DFT results

At the HSE level, rock-salt gallium arsenide (Fm-3m, No. 225) (remark: doubtful: it includes the strain energy of another functional's geometry) shows an energy relative to zinc blende of 426.3 meV atom⁻¹.